r2SCAN+D3(BJ) run on Sn3Ge2Se10 in P-1 finished: calculated maximum gap around the Fermi energy = 0.437 eV, calculated highest occupied to lowest unoccupied eigenvalue gap = 0.437 eV